DFT results

Task: estimate the r2SCAN+U+rVV10 result for CuTaO<sub>3</sub> (No. 12).
Answer: density ρ 7.91 g cm⁻³

Task: estimate the MS2 result for Sr3Zn3Ge4O14 (P1).
Answer: density ρ 4.68 g cm⁻³

Task: estimate the r²SCAN result for corundum-type Mg<sub>4</sub>Nb<sub>2</sub>O<sub>9</sub>.
Answer: density ρ 4.41 g cm⁻³, signed distance to the hull of all other phases (positive above) -15 meV/atom and cohesive energy 6.01 eV per atom

Task: estimate the r²SCAN result for CuAl2Hf2N5 (R-3m).
Answer: density ρ 7.64 g cm⁻³ and cohesive energy 6.25 eV per atom

Task: estimate the r2SCAN+U result for WAs<sub>2</sub>O<sub>7</sub> (No. 1).
Answer: density ρ 4.90 g cm⁻³ and signed distance to the hull of all other phases (positive above) 22 meV/atom

Q: What does r²SCAN give for Ru<sub>2</sub>AlGeSi (No. 123)?
A: The density ρ is 7.61 g cm⁻³, the signed distance to the hull of all other phases (positive above) is 58 meV/atom, the cohesive energy is 5.50 eV per atom and the electronic density of states at the Fermi level N(E<sub>F</sub>) is 0.31 per eV per atom.

Q: What does r²SCAN give for Mo<sub>2</sub>Pd (No. 139) (spin polarization neglected)?
A: The density ρ is 10.74 g cm⁻³, the cohesive energy is 4.99 eV per atom and the electronic density of states at the Fermi level N(E<sub>F</sub>) is 0.876 per eV per atom.

Task: estimate the r²SCAN result for orthorhombic ZnSiN2 (Pna21).
Answer: density ρ 4.91 g cm⁻³, signed distance to the hull of all other phases (positive above) -206 meV/atom and cohesive energy 4.90 eV per atom

Task: estimate the r²SCAN result for Sr<sub>5</sub>Bi<sub>2</sub>SnO<sub>12</sub> (No. 14).
Answer: density ρ 6.52 g cm⁻³, signed distance to the hull of all other phases (positive above) 21 meV/atom and cohesive energy 4.80 eV per atom

Q: What does r²SCAN give for La<sub>2</sub>YIr (No. 62)?
A: The density ρ is 7.63 g cm⁻³, the signed distance to the hull of all other phases (positive above) is 29 meV/atom, the cohesive energy is 5.31 eV per atom and the electronic density of states at the Fermi level N(E<sub>F</sub>) is 0.89 per eV per atom.

Q: What does r²SCAN give for Ca<sub>3</sub>ZnC (No. 221)?
A: The density ρ is 2.55 g cm⁻³, the signed distance to the hull of all other phases (positive above) is 296 meV/atom, the cohesive energy is 2.97 eV per atom and the electronic density of states at the Fermi level N(E<sub>F</sub>) is 0.62 per eV per atom.

Q: What does r²SCAN give for C15 CaNi<sub>2</sub> (No. 227)?
A: The density ρ is 5.80 g cm⁻³, the signed distance to the hull of all other phases (positive above) is -4 meV/atom, the cohesive energy is 3.92 eV per atom and the electronic density of states at the Fermi level N(E<sub>F</sub>) is 0.74 per eV per atom.

Task: estimate the r²SCAN result for WMoB<sub>8</sub> (No. 187).
Answer: density ρ 7.38 g cm⁻³, signed distance to the hull of all other phases (positive above) 8 meV/atom, cohesive energy 6.56 eV per atom and electronic density of states at the Fermi level N(E<sub>F</sub>) 0.10 per eV per atom

Task: estimate the r²SCAN result for CsBa<sub>2</sub>Au<sub>5</sub> (No. 63).
Answer: density ρ 9.46 g cm⁻³, cohesive energy 3.40 eV per atom and electronic density of states at the Fermi level N(E<sub>F</sub>) 0.267 per eV per atom

Task: estimate the r2SCAN+rVV10 result for BiSc5Te4 (Immm).
Answer: density ρ 6.16 g cm⁻³, signed distance to the hull of all other phases (positive above) 61 meV/atom, cohesive energy 4.57 eV per atom and electronic density of states at the Fermi level N(E<sub>F</sub>) 0.66 per eV per atom

Task: estimate the r2SCAN+rVV10 result for Ba<sub>5</sub>Bi<sub>3</sub> (No. 193).
Answer: density ρ 6.18 g cm⁻³, signed distance to the hull of all other phases (positive above) -42 meV/atom and cohesive energy 3.50 eV per atom
Experiment gives it a density of 6.31 g/cm³ (Mn5Si3 type, X-ray diffraction).